Calculations on Cu2MoTi3 (P4/mmm) with HSE yield a density of states within about 0.2 eV of the Fermi level of 0.847 states/eV per atom.

With GGA-PBEsol, we obtain for AlRu3Ta4 (P4/mmm) a density of states within about 0.2 eV of the Fermi level of 0.953 states/eV per atom, a shear modulus (Hill average) of 70.36 GPa, a Young's modulus (Hill average) of 190.2 GPa, an elastic constant C11 of 357.7 GPa, an elastic constant C12 of 124.7 GPa and an elastic constant C13 of 172.3 GPa.

Calculations on FeAsS4 (C2/m) with rVV10 (remark: not the ground state) yield a density of states within about 0.2 eV of the Fermi level of 0.359 states/eV per atom, a spin polarisation near the Fermi level of -80.47 %, a shear modulus (Hill average) of 26.20 GPa, a Young's modulus (Hill average) of 65.82 GPa, a largest spin moment on one atom of 1.026 μB and a Poisson's ratio (Hill average) of 0.256.

With WC, we obtain for CdPt2Ru (P4/mmm) a density of states within about 0.2 eV of the Fermi level of 0.949 states/eV per atom and a mean Fermi velocity of 3.321 10⁵ m/s.